Ru2ReSb (I4/mmm, no. 139) by DFT (LDA) (remark: without LO-TO splitting) → highest Γ-point phonon frequency 250 1/cm